Simulation summary

rev-vdW-DF2 run on IBr5Cl4 (I4) finished: ΔHf = 0.0 eV atom⁻¹
r²SCAN run on Na3Li2Ir3N3 (No. 189) finished: total magnetic moment per atom = 0.0 μ_B/atom
r2SCAN+rVV10 run on Nb4C2SCl2 (R3m) finished: lowest plasma energy Ep over electric-field directions = 0.50 eV, solar-weighted absorptance of a planar surface = 43 %, LSPR quality factor −ε′/ε″ (λ = 633 nm) = 0.22, reflectivity at 633 nm = 59 %
r2SCAN+rVV10 run on BPH4 (No. 38) finished: density = 1.27 g/cc, cohesive energy (E_coh) = 3.37 eV atom⁻¹
HSE run on lead fluorobromide (No. 129) finished: total magnetic moment per atom = 0.0 μ_B/atom
HSE06+D3 run on NbS2Br2 (No. 12) finished: calculated Eg = 2.3 eV
r2SCAN+rVV10 run on Na2AuBi (No. 194) finished: V/N = 25 Å3/atom
r2SCAN+rVV10 run on chalcopyrite zinc germanium phosphide finished: average electron effective mass = 0.40 m_e